First-principles data

amorphous Hf2Si2O5N2, one H2 molecule, at one cell's bottleneck, in a ring of 3 Hf, 2 Si, 2 N and 3 O atoms, centred 1.61 Å from the nearest atom of the undisturbed glass, closest contact H to O 1.75 Å
functional: rev-vdW-DF2 on r²SCAN+rVV10 geometries
remark: not checked against measurements; a learned potential made the glass
bottleneck energy of the easiest permeation path through the glass, relative to the permeant in vacuum: 1.08 eV
diffusion energy barrier ΔE_diff (top of the easiest pathway through the glass, with the lowest-energy site as zero): 1.10 eV

Ta₂O₅ (amorphous), one triplet O2 molecule, at one cell's bottleneck, in a ring of 6 Ta and 6 O atoms, centred 1.72 Å from the nearest atom of the undisturbed glass, closest contact O to O 2.51 Å
functional: rev-vdW-DF2 on r²SCAN+rVV10 geometries
remark: not checked against measurements; a learned potential made the glass; the search can miss sites where the gas takes an electron or reacts
bottleneck energy of the easiest permeation path through the glass, relative to the permeant in vacuum: 0.91 eV
diffusion energy barrier ΔE_diff (top of the easiest pathway through the glass, with the lowest-energy site as zero): 0.93 eV

TiSi₂O₆ (amorphous), one He atom, at one cell's bottleneck, in a ring of 1 Ti, 7 Si and 8 O atoms, centred 1.73 Å from the nearest atom of the undisturbed glass, closest contact He to O 2.40 Å
functional: rev-vdW-DF2 on r²SCAN+rVV10 geometries
remark: not checked against measurements; a learned potential made the glass
bottleneck energy of the easiest permeation path through the glass, relative to the permeant in vacuum: 0.32 eV
diffusion energy barrier ΔE_diff (top of the easiest pathway through the glass, with the lowest-energy site as zero): 0.37 eV

As₂Se₃ (amorphous), one H2 molecule, closest guest–host pair H···Se at 2.45 Å, in one cell's bottleneck centred 2.31 Å from the nearest atom of the glass without the guest
functional: rev-vdW-DF2 on r²SCAN+rVV10 geometries
remark: not checked against measurements; a learned potential made the glass; a lower path may be missing
bottleneck energy of the easiest permeation path through the glass, relative to the permeant in vacuum: 0.53 eV
diffusion energy barrier ΔE_diff (top of the easiest pathway through the glass, with the lowest-energy site as zero): 0.60 eV

ZnSnO₃ (amorphous), one H2O molecule
functional: PBE0-D3(BJ) on r²SCAN+rVV10 geometries
remark: not checked against measurements; a learned potential made the glass; for the intact gas, which may also react with the glass; may be too low, as a cell with no path isn't counted
barrier to permeation (highest point of the easiest path through the glass, relative to the free gas, median from one cell): 2.61 eV

amorphous HfAl2O5, one Kr atom, at one cell's bottleneck, in a ring of 4 Al, 2 Hf and 6 O atoms, centred 1.14 Å from the nearest atom of the undisturbed glass, closest contact Kr to O 2.47 Å
functional: r²SCAN+rVV10
remark: not checked against measurements; a learned potential made the glass; bonds of the glass change; one of the path's saddles is unconfirmed, so the barrier may be too low; a lower path may be missing
bottleneck energy of the easiest permeation path through the glass, relative to the permeant in vacuum: 6.91 eV
diffusion energy barrier ΔE_diff (top of the easiest pathway through the glass, with the lowest-energy site as zero): 4.16 eV
zero-point vibrational energy correction to the permeation barrier height: 0.03 eV

GeO₂ (amorphous), one NH3 molecule, at one cell's bottleneck, in a ring of 9 Ge and 9 O atoms, centred 2.01 Å from the nearest atom of the undisturbed glass, closest contact H to O 2.07 Å
functional: rev-vdW-DF2 on r²SCAN+rVV10 geometries
remark: not checked against measurements; a learned potential made the glass; a lower path may be missing
bottleneck energy of the easiest permeation path through the glass, relative to the permeant in vacuum: 0.14 eV
diffusion energy barrier ΔE_diff (top of the easiest pathway through the glass, with the lowest-energy site as zero): 1.91 eV

ZrSiO₄ (amorphous), one N2 molecule, at one cell's bottleneck, in a ring of 5 Zr, 4 Si and 9 O atoms, centred 1.87 Å from the nearest atom of the undisturbed glass, closest contact N to O 2.45 Å
functional: r²SCAN on r²SCAN+rVV10 geometries
remark: not checked against measurements; a learned potential made the glass; bonds of the glass change
bottleneck energy of the easiest permeation path through the glass, relative to the permeant in vacuum: 1.64 eV
diffusion energy barrier ΔE_diff (top of the easiest pathway through the glass, with the lowest-energy site as zero): 1.12 eV